Q: What does DFT (r2SCAN) give for the (010) face of indium monoiodide (InI) (Cmcm) (thickness t = 12.4 Å)?
A: The electron affinity is 3.00 eV.